Calculated properties

PET-OMAD-S (machine-learned potential) run on Tl2AlInSe4 in I-42m (remark: doubtful: the cell and its end members may not have kept one structure) finished: energy of mixing from TlInSe2 and TlAlSe2 in the I4/mcm structure = 3.223 meV/atom